Formula & Symmetry & Case & Method & Remark & Result \\
\hline
orthorhombic ordered ScTa0.5Nb0.5O4 & Pnc2 & - & DFT-r2SCAN & - & maximum first-shell bond length around oxygen 2.170 Å \\
rhombohedral Zn3S2Se & R3m & - & DFT-PBEsol & - & conduction-band effective mass 0.14 m0 \\
tetragonal WPt4 & I4/m & +2.4% biaxial strain in the (110) plane, other dimensions held & EAM (force field) & - & strain energy 23.16 meV per atom; average of the two in-plane principal stresses (tension taken as positive) 9.021 GPa \\
NbIr2Co & Amm2 & - & DFT (LDA) & doubtful: it includes the strain energy of another functional's geometry & formation energy from the elements -0.49 eV/atom \\